Computed values

compound	system	functional	remark	thermochemical reaction threshold ΔE(0 K) [eV]
gas-phase dissociative ionization e⁻ + SiH3(iBu) → SiH3 + iBu⁺ (rearranged) + 2 e⁻	-	CCSD(T)//ωB97X-D3(BJ)	not checked against measurements	10.20
gas-phase dissociative ionization e⁻ + GeMe3(CH2Ph) → GeMe3⁺ + CH2Ph + 2 e⁻	-	B2GP-PLYP-D3(BJ)//ωB97X-D3(BJ)	not checked against measurements; spin-contaminated	9.40
gas-phase dissociative ionization e⁻ + nBuNH2 → nBu⁺ (rearranged) + NH2 + 2 e⁻	parent molecule: butylamine	r2SCAN-D4//ωB97X-D3(BJ)	-	10.35
gas-phase negative ion formation via e⁻ + IrO2(OH)2 → IrO(OH)2 + O⁻	-	r2SCAN-D4//ωB97X-D3(BJ)	not checked against measurements	2.20
gas-phase dissociative ionization e⁻ + Sn(nBu)Cl3 → Sn(nBu)Cl2⁺ + Cl + 2 e⁻	-	r2SCAN-D4//ωB97X-D3(BJ)	not checked against measurements	11.03
the gas-phase dissociative electron attachment e⁻ + AlCl(NEtMe) → AlCl + NEtMe⁻	-	B2GP-PLYP-D3(BJ)//ωB97X-D3(BJ)	not checked against measurements	1.35
gas-phase dissociative electron attachment e⁻ + MoO2(OEt) → MoO(OEt) + O⁻	-	ωB97M-V//ωB97X-D3(BJ)	not checked against measurements	4.72
gas-phase electron-impact dissociative ionization e + ZrOBr → ZrO⁺ + Br + 2e	-	CCSD(T)//ωB97X-D3(BJ)	not checked against measurements; some of this molecule's thresholds have a large triples correction	10.96
gas-phase EI fragmentation pathway ScCl3(CO) + e⁻ → ScCl2(CO) + Cl⁺ + 2e⁻	-	r2SCAN-D4//ωB97X-D3(BJ)	not checked against measurements	17.67
gas-phase dissociative electron attachment e⁻ + RhCp(py) → Rh(py) + Cp⁻	py: pyridine	ωB97M-V//ωB97X-D3(BJ)	not checked against measurements	1.87
the gas-phase dissociative electron attachment e⁻ + MoCp2Me2 → MoCp2Me⁻ + CH3	-	ωB97M-V//ωB97X-D3(BJ)	not checked against measurements	1.16
gas-phase dissociative electron attachment e⁻ + SnH2(vinyl) → SnH(vinyl)⁻ + H	-	r2SCAN-D4//ωB97X-D3(BJ)	not checked against measurements	0.77